With PBEsol, we obtain for rhombohedral ordered Sn<sub>0.25</sub>Si<sub>0.75</sub> in R3m (-1.5% uniaxial strain along [0001]) a mean strain normal to the load axis of 0.308 %.
With PBE, we obtain for tetragonal palladium(IV) oxide in I4<sub>1</sub>/amd (-1.5% uniaxial strain along [001]) a mean strain normal to the load axis of 0.241 %.
With PBEsol, we obtain for rhombohedral InGa<sub>2</sub>AlO<sub>6</sub> in R3 (+1.5% uniaxial strain along [0001]) a mean strain normal to the load axis of -0.316 %.
With PBEsol, we obtain for rhombohedral Sb<sub>2</sub>MnFeO<sub>6</sub> in R3 (+3% uniaxial strain along [0001]) a mean strain normal to the load axis of -0.132 %.
With PBEsol, we obtain for trigonal Nb<sub>4</sub>CN<sub>3</sub> in P-3m1 (+1.5% uniaxial strain along [0001]) a mean strain normal to the load axis of -0.551 %.
With LDA, we obtain for trigonal ordered Mg<sub>0.5</sub>Cd<sub>0.5</sub>Te in P3m1 (+1.5% uniaxial strain along [11-20]) a mean strain normal to the load axis of -0.537 %.
Calculations on titanium(IV) oxide (anatase) (+1% uniaxial strain along [110]) with PBE yield a mean strain normal to the load axis of -0.415 %.
With r2SCAN, we obtain for trigonal CaMg<sub>2</sub>Bi<sub>2</sub> in P-3m1 (+1.5% uniaxial strain along [0001]) a mean strain normal to the load axis of -0.282 %.
With PBE, we obtain for trigonal Nb<sub>2</sub>CN in P3m1 (-2% uniaxial strain along [1-100]) a mean strain normal to the load axis of 0.797 %.
Calculations on hexagonal ordered Ge<sub>1.5</sub>Si<sub>1.5</sub>N<sub>4</sub> in P-6 (+3% uniaxial strain along [0001]) with PBEsol yield a mean strain normal to the load axis of -0.594 %.
Calculations on rhombohedral Nb<sub>7</sub>Co<sub>6</sub> in R-3m (+0.5% uniaxial strain along [0001]) with PBEsol yield a mean strain normal to the load axis of -0.143 %.
Calculations on rhombohedral Li<sub>2</sub>Co<sub>3</sub>TaO<sub>8</sub> in R-3m (-2% uniaxial strain along [0001]) with PBEsol yield a mean strain normal to the load axis of 0.511 %.
Calculations on rhombohedral aluminum(III) oxide in R-3 (-1% uniaxial strain along [0001]) with PBEsol yield a mean strain normal to the load axis of 0.133 %.
With PBEsol, we obtain for trigonal ordered Mg<sub>0.25</sub>Zn<sub>0.75</sub>O in P3m1 (-1% uniaxial strain along [0001]) a mean strain normal to the load axis of 0.323 %.
With PBE, we obtain for Ga3Al3N5P in P3m1 (-0.5% uniaxial strain along [1-100]) a mean strain normal to the load axis of 0.114 %.
With PBEsol, we obtain for InGaAl2P4 in R3m, #160 (-1.5% uniaxial strain along [0001]) a mean strain normal to the load axis of 0.340 %.